Compound, Symmetry, Case, Theory, Remark, Result
orthorhombic ordered W0.75Mo0.25Se2, #25, +3% [010] uniaxial strain, PBE+D3(BJ), doubtful, average electron effective mass 0.75 m0
hexagonal LiAu2, #191, -, PBEsol, -, average DOS within approximately ±0.2 eV of the Fermi level 0.260 states/eV per atom; average electron speed at the Fermi level 11.72 10⁵ m/s
monoclinic ordered CdSe0.75Te0.25, #8, -, PET-OMAD-S (machine-learned potential), -, volume 29.6 A^3/atom
WTi3C4, R-3m, +0.8% biaxial strain in the (10-10) plane, PET-OMAD-S (machine-learned potential), -, energy difference ΔE with respect to the unstrained lattice 2.049 meV per atom; mean biaxial stress (tension positive) 4.095 GPa